Calculated properties

When Hg₂Mg₃ZnS₆ [Cm, no. 8] is calculated with DFT (LDA) (remark: doubtful: it includes the strain energy of another functional's geometry), the excess enthalpy over a mechanical mixture of R3m HgZn₂S₃ and R3m HgMg₂S₃ is 6.903 meV atom⁻¹.